Computed values

At the r²SCAN on HSE06 geometries level, the vacancy–hydrogen complex (V(Si)–H(i)) in silicon (charge -1, spin 1, about C3v symmetry, nucleus: Si with 4 Si at 2.36 to 2.37 Å, 2.37 Å from the atom with the most spin, mean of 6 alike) (remark: the ground state is unsure; the isotropic part lacks core polarization) shows an isotropic ²⁹Si hyperfine coupling a of -11.5 MHz and an axial ²⁹Si hyperfine coupling b (A∥ = a + 2b) of -2.17 MHz.